| Crystal | Symmetry | Case | Method | Remark | Result |
|---|---|---|---|---|---|
| adsorbate-free Ta (110) facet | - | surface Ta atom (bonded to 10 Ta, and to Ti of the adsorbate; 0.3 Å below the adsorbate-free surface's top heavy atom) beside the adsorbed product of the step TiCl3* → TiCl2* + Cl* (earlier: TiCl4 dissociates at its bond to Cl), coverage 0.81 per nm² | RPBE ΔSCF on r²SCAN+rVV10 geometries | its lab check passed, but had no case like this; may be in another magnetic state; the product may have lower forms | core-level Ta 4f7/2 binding energy (from the Fermi level, calibrated to one measured line) 21.34 eV; core-level Ta 4f7/2 binding-energy shift (relative to the substrate's own line) -0.23 eV |
| In-Ga-Zn oxide (amorphous, 3:2:1 metal atomic ratio) | - | O atom (bonded to 3 In and 2 Zn; 3.43 Å from the defect) at interstitial H (charge +1; as a hydroxyl; nearest metals Ga at 2.4 Å, Zn at 2.7 Å, In at 2.7 Å, Ga at 2.8 Å and In at 3.2 Å) | r²SCAN | not checked against measurements; a learned potential made the glass; without the cell's charged background, about 0.2 eV higher per unit of positive charge; with the core hole its sign may differ | initial-state O 1s binding-energy shift (relative to its element's mean in the defect-free film) -0.43 eV; initial-state O 1s binding-energy shift (relative to the same atom without the defect) 0.00 eV |
| In-Ga-Zn oxide (amorphous, 1:4:1 metal atomic ratio) | - | Ga atom (bonded to 4 O; to 5 O without the defect; 2.77 Å from the defect) at interstitial H (charge -1; as H on metal; nearest metals Ga at 1.6 Å, Zn at 2.4 Å, Ga at 2.8 Å, Zn at 2.9 Å and Ga at 3.0 Å) | r²SCAN | such values missed their lab check; a learned potential made the glass; usually not the lowest form at this charge | quadrupole coupling C_Q of ⁷¹Ga -18.1 MHz; field-gradient asymmetry η 0.88 |
| Y diffusion along the Σ11 [1-10] symmetric tilt boundary with a (113) boundary plane in fcc Rh | - | - | r²SCAN | this method missed its lab check | segregation energy from its most stable site in bulk Rh (negative if bound) -0.73 eV |
| monoclinic InGaZnO4 | #10 | pair made of a vacant In site and a Mg atom occupying a Zn lattice site (VIn–MgZn), with its cations ordered, on the In site with 6 O neighbours at a mean 2.19 Å, net spin 1 μB at charge 0 and 2 μB at charge -1, in a metastable form at charge 0 | HISS | the same atoms are lower as another defect; may be a broken-symmetry spin state; the pair isn't bound at some charges; from an extrapolated curve; such barriers missed their lab check, and real ones can be far lower | classical capture barrier from the configuration-coordinate curves (electron capture at charge 0) 0.84 eV; Marcus capture barrier (electron capture at charge 0) 1.24 eV; classical capture barrier from the configuration-coordinate curves (hole capture at charge -1) 0.04 eV; Marcus capture barrier (hole capture at charge -1) 0.06 eV |
| adsorbed Rh monomer at a type-B step (triangular microfacet) on Hf(0001) | - | - | RPBE | the same calculation in r2SCAN+rVV10 missed its lab check on metal adatoms | adsorption energy at the step's foot, from the free atom (negative if bound) -6.659 eV |
| diamond cubic Si | #227 | pair made of interstitial Fe and a B substitutional (Fe(i)–B(Si)), net spin 4 μB at charge +1 and 3 μB at charge 0 | DD-r²SCAN + one-dimensional multiphonon theory with HSE06 coupling | the carrier changes its orbital on the way; such values missed their lab check badly, and real capture can be far faster | direct multiphonon capture cross-section at 300 K (hole capture at charge 0) 6.6e-16 cm² |
| S vacancy in the near-interface region of amorphous SiO2 on a single MoS2 layer | - | 1.5 Å into the monolayer MoS2 from interface 1, at a site bonded to 3 Mo | HISS | one site in one model; a broken-symmetry spin state; the same calculation in HSE06 missed its lab check | transition level above valence band of monolayer MoS2 (0/-1) 1.18 eV |